Computed values

1. HfO2 [Pca21], Y on Hf's site, charge +1, spin 1, about C1 symmetry, nucleus: O with 2 Hf at 2.02 to 2.12 Å and 1 Y at 2.41 Å, 2.33 Å from the atom with the most spin: HSE06 (remark: a lower, rearranged state exists; the defect's images may have set the spin's place; the electron may be partly the host's own) ¹⁷O HFC principal value Aii (lowest in magnitude) 7.79 MHz, oxygen-17 hyperfine interaction tensor eigenvalue with the middle absolute value 9.14 MHz, ¹⁷O principal hyperfine coupling constant (largest in magnitude) -81.1 MHz, core contribution to the ¹⁷O Fermi contact term 25.9 MHz
2. Ta_Ti substitutional defect in amorphous Ti35Al15N50, mean over sites: PBEsol on r²SCAN geometries (remark: not checked against measurements; a learned potential made the glass) substitution energy relative to bulk Ta and bulk Ti 1.12 eV
3. the gas-phase silylation ZrF4 + SiH2Cl2 → Zr(SiHCl2)F3 + HF: PW6B95-D3(BJ)//ωB97X-D3(BJ) (remark: not checked against measurements; the saddle lies below the separated products) H(TS) − H(separated reactants) at 298 K on the singlet (S = 0) surface 195.1 kJ/mol
4. aqueous conversion of [Zn(NO3)3(H2O)3]⁻ (octahedral, singlet, ligand bound by 3 O) to [Zn(NO3)3(H2O)2]⁻ (octahedral, singlet, ligand bound by 4 O), balanced by liquid water; ligand, in any protonation state: nitrate: ωB97M-V/SMD//B3LYP-D4 with no outer waters (remark: not checked against measurements) change in standard Gibbs free energy at 25 °C -2.6 kJ/mol
5. otherwise bare InAs(110), reaction SH* → S* + H* (decomposition of an adsorbed fragment; the group's H moves to a surface As atom that is three or more bonds from its site, and its S atom bonds to a surface In atom that is two bonds from its site) at two bonded surface atoms (In-SH and As-H), 1.57 nm² cell: transition-state theory on rev-vdW-DF2//r²SCAN+rVV10 (remark: r2SCAN+rVV10 missed its lab check on barriers) lg(k/s⁻¹) at 400 °C 5.4, lg(k/s⁻¹) at 550 °C 6.5, lg(k/s⁻¹) at 700 °C 7.2
6. a-InGaZnO4 (cooling rate 270 K/ps), O atom (bonded to 3 In; 3.74 Å from the defect) at an O vacancy with one H 3.6 Å away (charge -1; as H on metal; the missing O was bonded to 2 In and 1 Ga; the metals nearest to the vacant site are Zn at 1.5 Å, In at 1.9 Å, Zn at 2.1 Å, Zn at 2.6 Å and Ga at 3.0 Å): LAK on r²SCAN geometries (remark: such values missed their lab check; a learned potential made the glass; metals trap two of the electrons, and in HSE06 such forms are almost never as stable as charge +1; includes a lasting rearrangement of the glass) ¹⁷O C_Q 4.58 MHz
7. hexagonal gallium nitride, Sc on the Ga site next to the N self-interstitial, charge 0, C1 but nearly Cs symmetry, local vibrational mode: the highest of 3, mainly a stretch of N-N: r2SCAN fraction of the mode's kinetic energy localized on the defect's N atom 0.59, normalised kinetic energy distribution (KED) weight in the mode for a neighbouring N atom 1.34 Å away from the defect's N 0.40, vibration angle of the defect's N atom with respect to the c-axis 88 deg
8. a-InGaZnO (In:Ga:Zn = 3:2:1), O atom (bonded to 2 In and 2 Ga; 3.71 Å from the defect) at an O vacancy (charge +2; the missing O was bonded to 2 In, 1 Ga and 1 Zn; nearest metals In at 2.4 Å, In at 2.5 Å, Ga at 2.6 Å, Zn at 2.9 Å and Zn at 3.0 Å): LAK on r²SCAN geometries (remark: such values missed their lab check; a learned potential made the glass; the sign means little, as η is near 1) ¹⁷O C_Q 1.88 MHz